* CH3C(O)2CHC(CH3)O* on Mo(111): rev-vdW-DF2 d_min(C–Mo), adsorbate C to surface Mo 2.38 Å, d_min(H–Mo), adsorbate H to surface Mo 2.14 Å, d_min(O–Mo), adsorbate O to surface Mo 1.93 Å, d_C–H of the adsorbed species 1.15 Å, longest C-C bond length in the adsorbate 1.54 Å, d_max(C-O) within the adsorbate 1.44 Å